DFT results

rev-vdW-DF2 gives CsNaO (space group R-3m) a computed monolayer E<sub>g</sub>,dir − E<sub>g</sub> of 0.14 eV, an isolated-layer ionization energy IE (work function if metallic) of 2.31 eV, a ΔE<sub>vac</sub> across an isolated layer of 0.00 eV, a computed band gap increase from bulk to freestanding monolayer of -0.61 eV and an areal magnetization of an isolated monolayer of 0 μB per nm².
r2SCAN+D4 predicts that SbBO<sub>3</sub> (space group R3c, No. 161) has a computed monolayer E<sub>g</sub>,dir − E<sub>g</sub> of 0.07 eV, an isolated-layer ionization energy IE (work function if metallic) of 6.89 eV, a ΔE<sub>vac</sub> across an isolated layer of 2.20 eV, a computed band gap increase from bulk to freestanding monolayer of 0.70 eV and an areal magnetization of an isolated monolayer of 0 μB per nm².
vdW-DF-cx gives Tl<sub>2</sub>S (space group P-3m1, No. 164) a computed monolayer E<sub>g</sub>,dir − E<sub>g</sub> of 0.23 eV, an isolated-layer ionization energy IE (work function if metallic) of 4.75 eV, a ΔE<sub>vac</sub> across an isolated layer of 0.00 eV, a computed band gap increase from bulk to freestanding monolayer of 1.39 eV and an areal magnetization of an isolated monolayer of 0 μB per nm².
rev-vdW-DF2 predicts that MgH<sub>2</sub>F<sub>4</sub> (space group P2<sub>1</sub>/c, No. 14) has a computed monolayer E<sub>g</sub>,dir − E<sub>g</sub> of 0.00 eV, an isolated-layer ionization energy IE (work function if metallic) of 10.14 eV, a ΔE<sub>vac</sub> across an isolated layer of 0.00 eV, a computed band gap increase from bulk to freestanding monolayer of 0.32 eV and an areal magnetization of an isolated monolayer of 0 μB per nm².
r2SCAN+rVV10 predicts that AlO(OH) (space group P2<sub>1</sub>, No. 4) has a computed monolayer E<sub>g</sub>,dir − E<sub>g</sub> of 0.21 eV, an isolated-layer ionization energy IE (work function if metallic) of 7.86 eV, a ΔE<sub>vac</sub> across an isolated layer of 0.00 eV, a computed band gap increase from bulk to freestanding monolayer of 0.48 eV and an areal magnetization of an isolated monolayer of 0 μB per nm².
r2SCAN+rVV10 gives PbFCl-type CaBrF a computed monolayer E<sub>g</sub>,dir − E<sub>g</sub> of 0.07 eV, an isolated-layer ionization energy IE (work function if metallic) of 7.89 eV, a ΔE<sub>vac</sub> across an isolated layer of 0.00 eV, a computed band gap increase from bulk to freestanding monolayer of 0.23 eV and an areal magnetization of an isolated monolayer of 0 μB per nm².
r2SCAN+rVV10 predicts that CdCl2-type CoCl<sub>2</sub> has a computed monolayer E<sub>g</sub>,dir − E<sub>g</sub> of 0.08 eV, an isolated-layer ionization energy IE (work function if metallic) of 6.87 eV, a ΔE<sub>vac</sub> across an isolated layer of 0.00 eV, a computed band gap increase from bulk to freestanding monolayer of 0.00 eV and an areal magnetization of an isolated monolayer of 27.9 μB per nm².
rev-vdW-DF2 gives TlOH (space group R-3m, No. 166) a computed monolayer E<sub>g</sub>,dir − E<sub>g</sub> of 0.85 eV, an isolated-layer ionization energy IE (work function if metallic) of 4.84 eV, a ΔE<sub>vac</sub> across an isolated layer of 0.75 eV, a computed band gap increase from bulk to freestanding monolayer of 2.29 eV and an areal magnetization of an isolated monolayer of 0 μB per nm².